Computed values

Compound, Symmetry, Method, Result
BaCdSn, P63mc, PBEsol, "elastic stiffness coefficient c33 31.84 GPa; elastic stiffness coefficient c44 35.76 GPa; polycrystalline Poisson's ratio ν (Hill average) 0.229; isotropic aggregate VP 3.190 km s⁻¹; speed of sound (shear waves, polycrystal) 1.891 km s⁻¹; ΘD (elastic) 198.5 K"
Zr2Ir3In2, R-3m, PBEsol, "elastic stiffness coefficient c33 231.8 GPa; elastic stiffness coefficient c44 46.35 GPa; polycrystalline Poisson's ratio ν (Hill average) 0.354; isotropic aggregate VP 4.343 km s⁻¹; speed of sound (shear waves, polycrystal) 2.066 km s⁻¹; ΘD (elastic) 260.4 K"
Zr3C2N, I4/mmm, HSE06, "elastic stiffness coefficient c33 530.4 GPa; elastic stiffness coefficient c44 186.7 GPa; polycrystalline Poisson's ratio ν (Hill average) 0.190; isotropic aggregate VP 8.644 km s⁻¹; speed of sound (shear waves, polycrystal) 5.348 km s⁻¹; ΘD (elastic) 755.3 K"
MoZr2C3, P3m1, PBEsol, "elastic stiffness coefficient c33 275.0 GPa; elastic stiffness coefficient c44 27.80 GPa; polycrystalline Poisson's ratio ν (Hill average) 0.398; isotropic aggregate VP 6.296 km s⁻¹; speed of sound (shear waves, polycrystal) 2.596 km s⁻¹; ΘD (elastic) 356.6 K"
PbGeSi8, R3m, PBEsol, "elastic stiffness coefficient c33 155.0 GPa; elastic stiffness coefficient c44 37.66 GPa; polycrystalline Poisson's ratio ν (Hill average) 0.273; isotropic aggregate VP 5.938 km s⁻¹; speed of sound (shear waves, polycrystal) 3.316 km s⁻¹; ΘD (elastic) 393.4 K"
MgNi2Si2, I4/mmm, PBEsol, elastic stiffness coefficient c33 223.2 GPa; elastic stiffness coefficient c44 31.65 GPa; unscreened plasma energy averaged over polarisation directions 5.377 eV; intraband plasma frequency ωp (E ∥ ab) 5.332 eV; free-carrier plasma energy in the c direction 5.466 eV; direction-averaged ρλ 10.01 10⁻¹⁶ Ω m²
La3Rh2In3, P-62m, PBEsol, "elastic stiffness coefficient c33 93.64 GPa; elastic stiffness coefficient c44 36.78 GPa; polycrystalline Poisson's ratio ν (Hill average) 0.340; isotropic aggregate VP 3.693 km s⁻¹; speed of sound (shear waves, polycrystal) 1.820 km s⁻¹; ΘD (elastic) 208.9 K"
Co3NiGeSi3, R3, PBEsol, "elastic stiffness coefficient c33 364.8 GPa; elastic stiffness coefficient c44 96.55 GPa; polycrystalline Poisson's ratio ν (Hill average) 0.294; isotropic aggregate VP 6.943 km s⁻¹; speed of sound (shear waves, polycrystal) 3.750 km s⁻¹; ΘD (elastic) 560.1 K"
CaScAs, P4/nmm, HSE06, "elastic stiffness coefficient c33 118.7 GPa; elastic stiffness coefficient c44 42.66 GPa; polycrystalline Poisson's ratio ν (Hill average) 0.198; isotropic aggregate VP 5.606 km s⁻¹; speed of sound (shear waves, polycrystal) 3.439 km s⁻¹; ΘD (elastic) 394.8 K"
WSi5C6, P3m1, PBEsol, "elastic stiffness coefficient c33 519.6 GPa; elastic stiffness coefficient c44 116.1 GPa; polycrystalline Poisson's ratio ν (Hill average) 0.224; isotropic aggregate VP 9.197 km s⁻¹; speed of sound (shear waves, polycrystal) 5.482 km s⁻¹; ΘD (elastic) 819.1 K"
ZrAgSn, P6_3mc, PBEsol, elastic stiffness coefficient c33 145.1 GPa; elastic stiffness coefficient c44 57.99 GPa; unscreened plasma energy averaged over polarisation directions 2.769 eV; intraband plasma frequency ωp (E ∥ ab) 1.789 eV; free-carrier plasma energy in the c direction 4.076 eV; direction-averaged ρλ 26.96 10⁻¹⁶ Ω m²
BaCaZn2Sn2, P-3m1, HSE06, "elastic stiffness coefficient c33 41.46 GPa; elastic stiffness coefficient c44 31.37 GPa; polycrystalline Poisson's ratio ν (Hill average) 0.186; isotropic aggregate VP 3.900 km s⁻¹; speed of sound (shear waves, polycrystal) 2.421 km s⁻¹; ΘD (elastic) 261.0 K"
Sc3S2, R-3m, HSE06, "elastic stiffness coefficient c33 158.1 GPa; elastic stiffness coefficient c44 60.46 GPa; polycrystalline Poisson's ratio ν (Hill average) 0.243; isotropic aggregate VP 6.992 km s⁻¹; speed of sound (shear waves, polycrystal) 4.074 km s⁻¹; ΘD (elastic) 500.7 K"
Ti3HfCN3, I4mm, PBEsol, "elastic stiffness coefficient c33 576.2 GPa; elastic stiffness coefficient c44 169.9 GPa; polycrystalline Poisson's ratio ν (Hill average) 0.217; isotropic aggregate VP 8.374 km s⁻¹; speed of sound (shear waves, polycrystal) 5.033 km s⁻¹; ΘD (elastic) 767.9 K"
HgCd2S2Se, I-4m2, LDA, "elastic stiffness coefficient c33 76.29 GPa; elastic stiffness coefficient c44 24.21 GPa; polycrystalline Poisson's ratio ν (Hill average) 0.383; isotropic aggregate VP 3.735 km s⁻¹; speed of sound (shear waves, polycrystal) 1.628 km s⁻¹; ΘD (elastic) 186.9 K"
Ru2CoAl3, P4/mmm, HSE06, "elastic stiffness coefficient c33 392.7 GPa; elastic stiffness coefficient c44 130.8 GPa; polycrystalline Poisson's ratio ν (Hill average) 0.243; isotropic aggregate VP 7.196 km s⁻¹; speed of sound (shear waves, polycrystal) 4.193 km s⁻¹; ΘD (elastic) 596.0 K"